First-principles data

DFT (PBEsol) gives BiCs$_2$Na$_2$SbTl$_2$ (space group Pm) an excess enthalpy over a mechanical mixture of R3m CsNaTlBi and R3m CsNaTlSb of 0.396 meV/atom.